First-principles data

Ti5Si3 (pentatitanium trisilicide) (P6_3/mcm, No. 193), one added atom of titanium, kick-out configuration on an Si site / r²SCAN + defect scattering theory (remark: not checked against measurements; only the initial slope, as a whole at.% may add far less; less reliable, as a host atom has left its site) / residual resistivity in the dilute limit (averaged over directions): 119 μΩ cm per at.% / residual resistivity in the dilute limit (along a): 151 μΩ cm per at.% / residual resistivity in the dilute limit (along c): 54.8 μΩ cm per at.%
LuSi (lutetium monosilicide) (Cmcm, No. 63), missing lutetium atom adjacent to an interstitial oxygen atom / RPBE + defect scattering theory (remark: not checked against measurements; probably only metastable against splitting into two defects) / residual resistivity in the dilute limit (averaged over directions): 65.5 μΩ cm per at.%